{"formula": "Ga2Al5", "sg": "C2/c", "xc": "r2SCAN", "optical dielectric constant (real part, 633 nm)": -60, "ε_2 at 633 nm": 24}
{"formula": "BaCaIn2Cl6", "sg": "R3, no. 146", "xc": "r²SCAN+rVV10 shifted to the HSE06 gap", "RI at 589 nm (polarization ⊥ c)": 1.96, "real part of the refractive index for E ∥ c at 589 nm": 1.98}